DFT results

Formula, Space group, Functional, n(0), ε_inf, n at 589 nm, Long-wavelength refractive-index anisotropy, Birefringence Δn at 589 nm, Direct absorption onset at α = 1 μm⁻¹ [eV]
rhombohedral NiSb₃(PO₄)₆, "R3, No. 146", r²SCAN+U shifted to the HSE06 gap, 1.70, 2.89, 1.77, 0.019, 0.039, 2.51